Calculated properties

PBE0@PBE gives the (11-20) face of potassium mercury phosphide K4HgP2 (R-3m) (8.4 Å film) an E_vac − E_VBM of 3.6 eV.

DFT (PBEsol) gives Al2In3P4As (010) (Imm2) (8.1 Å film) an E_vac − E_VBM of 5.2 eV.

PBEsol+D3(BJ) predicts that wurtzite-stannite copper cadmium germanium selenide (110) (10.4 Å film) has an E_vac − E_VBM of 4.8 eV.

HSEsol gives Al4AsSb3 (11-20) (P3m1) (8.5 Å film) an E_vac − E_VBM of 5.5 eV.

HSE06 hybrid DFT gives a neutral Mo vacancy defect (next to 1 S, 2 Se and 3 Te) in a sheet of Mo2SSeTe2 (36-atom cell) (remark: doubtful) an E_vac − E_VBM of 5.2 eV.

HSE06+D3 gives a nanosheet of zirconium trisulfide (P21/m) (2 layers) an E_vac − E_VBM of 6.6 eV.

DFT (PBEsol) predicts that the (100) surface of ScSeS (P-1) (11.2 Å film) has an E_vac − E_VBM of 4.6 eV.

MS-B86bl predicts that HgCsFCl2 (010) (P21/m) (9.0 Å film) (remark: doubtful: the cells may differ in a second way, such as a distortion that only some of them made, so their differences needn't come from the stated change) has an E_vac − E_VBM of 5.9 eV.